Simulation summary

According to HISS, Se substituted for the threefold-coordinated N of a dangling bond backed by three Ga, near the interface of SiO$_2$ with the polar faces of GaN (1.1 Å into the GaN from interface 2, the N face, (000-1), of GaN against SiO2) (remark: one site in one model; its depth differs with its charge; the same calculation in HSE06 missed its lab check) has an E$_t$ − E$_v$ (+2/+1), GaN of 0.39 eV.
At the TASK level, C on Ga's site with added H near the interface of Al2O3 on GaN(0001) (3.3 Å into the GaN from interface 1, the Ga face, (0001), of GaN against Al2O3) (remark: one site in one model; one charge is only metastable; the passivant doesn't stay bonded at the defect; includes a wider rearrangement of the stack; involves a charge at which the stack's own anions bond to each other; the same calculation in HSE06 missed its lab check) shows an E$_t$ − E$_v$ (+5/+4), GaN of -0.98 eV.